Q: What does r2SCAN give for tetragonal Au1 Cu1 In4 in #97 (remark: doubtful)?
A: The mixing enthalpy with respect to I4/mcm AuIn₂ and I4/mcm CuIn₂ is -3.751 meV/atom.